{"formula": "H/Ge(100)-(2×1) with H-Ge-Ge-H dimers", "case": "etch step (*Ge)2(*GeH)GeH + Br(g) → (*Ge)2(*GeH)Ge• + HBr(g) (Br• taking H), supercell cross-section 1.28 nm²", "xc": "rev-vdW-DF2//r2SCAN+rVV10", "remark": "not checked against measurements; a state is metallic, and so sensitive to the k-mesh; the gas has taken charge in one state, which semilocal DFT tends to put too low; without the halogen atom's spin-orbit coupling", "energy of adsorption before reaction (negative = favourable) [eV]": -1.69}
{"formula": "α-cristobalite SiO2(101) at a hydroxyl coverage of 4.9 nm⁻² (one OH per silanol Si)", "case": "reaction O-Al(OH)(OiPr)* + H2O → O-Al(OH)2* + iPrOH (co-reactant's ligand exchange; following O-H* + AlMe2(OiPr) → O-AlMe(OiPr)* + CH4 and then O-AlMe(OiPr)* + H2O → O-Al(OH)(OiPr)* + CH4; the grafted Al is bonded to one O and one OH of the surface), slab area 1.63 nm² per cell", "xc": "RPBE//r2SCAN+rVV10", "remark": "not checked against measurements", "pre-reaction adsorption energy (negative = energetically favorable) [eV]": -0.60, "reaction energy with reactants and products at infinite separation [eV]": -0.19, "reaction energy ΔEr before product desorption, referenced to the separated reactants [eV]": -0.52, "desorption energy of the gaseous byproduct [eV]": 0.33}
{"formula": "Si(100)-2×1 fully terminated by H–Si–Si–H dimers", "case": "reaction Si-H* + SiH2(NMe2)2 → Si-SiH2(NMe2)* + HNMe2 (ligand exchange on a hydrogen-ended surface), slab area 1.18 nm² per cell", "xc": "HSE06-D3(BJ)//r2SCAN+rVV10", "remark": "not checked against measurements", "pre-reaction adsorption energy (negative = energetically favorable) [eV]": -0.64, "reaction energy with reactants and products at infinite separation [eV]": 0.02}